DFT results

* monoclinic SrZrSi2O7 in C2, No. 5, (001) biaxial strain, ε = -1%: PBEsol frequency of the lowest Γ-point optical mode (negative values denote imaginary frequencies) 58.53 cm^-1, average high-frequency dielectric constant 3.436, static refractive index n(0) averaged over directions 1.854
* orthorhombic H2HgNCl in Pmma, No. 51: MACE-MPA-0+D3(BJ) (machine-learned potential) frequency of the lowest Γ-point optical mode (negative values denote imaginary frequencies) 39.41 cm^-1
* rhombohedral CsAu2RhCl6 in R-3, No. 148: r²SCAN frequency of the lowest Γ-point optical mode (negative values denote imaginary frequencies) 31.07 cm^-1, average high-frequency dielectric constant 4.106, static refractive index n(0) averaged over directions 2.026
* orthorhombic ordered Sr0.5Ca0.5O in Pnma, No. 62: SevenNet-0 (machine-learned potential) frequency of the lowest Γ-point optical mode (negative values denote imaginary frequencies) 25.80 cm^-1
* tetragonal TaRu5Si4 in P4/mmm, No. 123, pressurized to 2 GPa: HSE06 frequency of the lowest Γ-point optical mode (negative values denote imaginary frequencies) -44.57 cm^-1
* trigonal Sr2CN2F2 in P-3m1, No. 164, uniaxial strain ε = -0.5% along [1-100]: HISS frequency of the lowest Γ-point optical mode (negative values denote imaginary frequencies) 74.24 cm^-1
* TaNb2Co2Mo in Cmmm, on the lattice of TaNb2W2Mo: HSE06 frequency of the lowest Γ-point optical mode (negative values denote imaginary frequencies) 42.06 cm^-1
* gamma′-TaCo3: PET-MAD-S 1.6 (machine-learned potential) frequency of the lowest Γ-point optical mode (negative values denote imaginary frequencies) 176.9 cm^-1
* orthorhombic AlBNP in Pmc21, No. 26: r²SCAN frequency of the lowest Γ-point optical mode (negative values denote imaginary frequencies) 172.9 cm^-1, mean phonon thermal conductivity κph at a temperature of 300 K 67.14 W/mK, average lattice thermal conductivity of the isotopically pure crystal at room temperature 67.98 W/mK
* trigonal Tb2O2S in P-3m1, No. 164: SevenNet-0 (machine-learned potential) frequency of the lowest Γ-point optical mode (negative values denote imaginary frequencies) 96.50 cm^-1
* tetragonal KNaLiVTe4 in I-4, No. 82: r²SCAN frequency of the lowest Γ-point optical mode (negative values denote imaginary frequencies) 33.91 cm^-1
* monoclinic BiSbTe5 in Cm, No. 8, uniaxial strain ε = -2% along [010]: r2SCAN+D3(BJ) frequency of the lowest Γ-point optical mode (negative values denote imaginary frequencies) 32.03 cm^-1
* cubic MoAl in Fd-3m, No. 227: vdW-DF2 frequency of the lowest Γ-point optical mode (negative values denote imaginary frequencies) 168.6 cm^-1
* trigonal Y3AsS2 in P-3m1, No. 164: PBEsol frequency of the lowest Γ-point optical mode (negative values denote imaginary frequencies) 111.0 cm^-1, phonon resistivity ρph perpendicular to c at room temperature 22.69 micro-ohm cm, phonon-limited resistivity along the c axis at room temperature 24.46 micro-ohm cm, electron-phonon coupling strength λ 0.421, 300 K electron mean free path 7.012 nm
* orthorhombic Mn2OsSi in Pmmm, No. 47, (100) biaxial strain, ε = +1.2%: PBEsol (remark: doubtful) frequency of the lowest Γ-point optical mode (negative values denote imaginary frequencies) 121.4 cm^-1
* Y2CoPtB in P4/mmm, +1.5% biaxial strain in the (110) plane: r²SCAN frequency of the lowest Γ-point optical mode (negative values denote imaginary frequencies) -25.08 cm^-1
* triclinic Al2AsPSe6Te2 in P1, No. 1: PET-OMat-S (machine-learned potential) frequency of the lowest Γ-point optical mode (negative values denote imaginary frequencies) 36.29 cm^-1
* orthorhombic Ni5Pb in Cmmm, No. 65: SevenNet-l3i5 (machine-learned potential) frequency of the lowest Γ-point optical mode (negative values denote imaginary frequencies) 73.40 cm^-1
* tetragonal HgZnSn2Sb4 in I-4, No. 82: PET-OMat-S (machine-learned potential) frequency of the lowest Γ-point optical mode (negative values denote imaginary frequencies) 30.18 cm^-1
* trigonal ordered ZrS1.5Te0.5 in P3m1, No. 156, in the unit cell of Pt2S3Te: HSE06+D3(BJ) (remark: doubtful: it relaxed to a cell whose proportions differ from the given one's by over 8%) frequency of the lowest Γ-point optical mode (negative values denote imaginary frequencies) 90.81 cm^-1
* orthorhombic GaBNAs in Amm2, No. 38: rev-vdW-DF2 frequency of the lowest Γ-point optical mode (negative values denote imaginary frequencies) 152.7 cm^-1
* TaCo2Al in Fm-3m, -0.75% uniaxial strain along [110]: r²SCAN frequency of the lowest Γ-point optical mode (negative values denote imaginary frequencies) 203.1 cm^-1
* trigonal CdZn2Se3 in P3m1, No. 156, pressurized to 3 GPa: Stillinger-Weber (force field) frequency of the lowest Γ-point optical mode (negative values denote imaginary frequencies) 63.86 cm^-1
* NbPtAl2 in P4/mmm, -0.75% uniaxial strain along [001]: SevenNet-l3i5 (machine-learned potential) frequency of the lowest Γ-point optical mode (negative values denote imaginary frequencies) 97.96 cm^-1